Calculations on gaseous Ru(CO)4(PMe3) (name: tetracarbonyl(trimethylphosphine)ruthenium) with ωB97M-V//ωB97X-D3(BJ) (remark: the ion is at best metastable) yield a C 2p character of the added electron's orbital in the geometry-optimised anion of 47 %, an O 2p character of the added electron's orbital in the geometry-optimised anion of 23 %, a Ru 4d character of the added electron's orbital in the geometry-optimised anion of 14 %, a C 2s character of the added electron's orbital in the geometry-optimised anion of 10 %, a proportion of the added electron's orbital lying outside the occupied shells of the free atoms at the optimized anion geometry of 6 % and a root-mean-square orbital radius r_rms of the excess electron (relaxed anion) of 1.9 Å.